When tetragonal SrLaGaO4 in I4mm is calculated with PBE, the calculated direct band gap is 3.591 eV.
We ran GLLB-SC on hexagonal Ca5As3H in P63/mcm ((0001) in-plane biaxial strain of +2%) and found that its calculated direct band gap is 1.464 eV.